Computed values

Substitutional Be in Ag (Fm3̄m) was studied in r2SCAN (remark: the same calculation in PBEsol missed its lab check), where its isotropic principal value of the elastic dipole (positive if it expands the crystal) equals -4.6 eV.

Ir replacing Ti in tetragonal SrTiO₃ (I4/mcm) (charge +2, spin 3/2, about C1 symmetry) was studied in r2SCAN on HSE06 geometries (remark: some of the distortion may be the host's own), where its net spin on all the Ir atoms equals 1.49 electrons, its net spin on all the O atoms equals 1.47 electrons, its net spin on all the Sr atoms equals 0.03 electrons and its net spin on all the Ti atoms equals 0.01 electrons.